First-principles data

crystal & space group & functional & theoretical spin-orbit-corrected direct band-gap energy [eV] & observed \\
\hline
Ta2RuPtSn2 & I-42d & r2SCAN & 1.08 & - \\
KBiTeO6 & P312 & r2SCAN & 2.24 & - \\
BaGaThN₃ & P2₁/m, #11 & r2SCAN & 1.83 & - \\
Ca₂MgTeO₆ & C2/m, #12 & r2SCAN & 4.10 & - \\
Sr₄AlTaO₈ & Cmmm, #65 & r2SCAN & 4.04 & - \\
CH6Cl6N3Sb & P21/c & r2SCAN+rVV10 & 2.08 & - \\
TlInCl₃ & P3̄, #147 & r2SCAN+rVV10 & 3.34 & - \\
TeS₇Cl₂ & Pnma, #62 & r2SCAN+rVV10 & 2.30 & - \\
RbTlHg₂Cl₈ & P1̄, #2 & r2SCAN+rVV10 & 2.37 & - \\
RbLuHgTe₃ & Cmcm, #63 & r2SCAN+rVV10 & 0.97 & - \\
Ac₂ONF & P3m1, #156 & r2SCAN & 2.83 & - \\
C6H16I2N2Pt & C2/c & r2SCAN+rVV10 & 2.48 & - \\
Sr₂PaScAs₄ & P2/m, #10 & r2SCAN+rVV10 & 0.52 & - \\
BaH₂I & Amm2, #38 & r2SCAN+rVV10 & 3.48 & - \\
LaSbO₄ (lanthanum orthoantimonate) & C2/c, #15 & r2SCAN & 3.11 & - \\
KTlAl₂Cl₈ & R3̄, #148 & r2SCAN+rVV10 & 5.20 & - \\
Pb₂In₂Si₂O₉ & Pna2₁, #33 & r2SCAN & 3.59 & - \\
LiPdIO₆ & P3̄1c, #163 & r2SCAN & 2.09 & - \\
C6H14S2Te & P-1 & r2SCAN+rVV10 & 3.03 & - \\
AcMg₃P₃ & R3̄, #148 & r2SCAN+rVV10 & 2.02 & - \\
Rb₂PbTe₂ & P2₁/c, #14 & r2SCAN+rVV10 & 1.11 & - \\
LiLuTeS & P3m1, #156 & r2SCAN+rVV10 & 2.67 & - \\
Bi3O4F & R-3m & r2SCAN & 2.49 & - \\
Lu3SbO7 & P-1 & r2SCAN & 3.45 & - \\
Hg₂GeS₄ & I4̄, #82 & r2SCAN & 1.40 & - \\
BiCuS2 & Pm & r2SCAN & 0.71 & BiCuS2 (Pnma): band gap 1.65 eV (approximate value) \\
LiTlHgS₂ & C2/m, #12 & r2SCAN+rVV10 & 1.52 & - \\
SrSn₂Se₄ & I222, #23 & r2SCAN+rVV10 & 1.43 & - \\
Rb₂UAs₂Se₆ & C2/m, #12 & r2SCAN+rVV10 & 0.42 & - \\
CeCd2I8 & C2/m & r2SCAN+rVV10 & 0.27 & - \\
Rb₂Li₂ThTe₄ & C2/m, #12 & r2SCAN+rVV10 & 1.63 & - \\
Tl₄ScCl₇ & C2/m, #12 & r2SCAN+rVV10 & 2.87 & - \\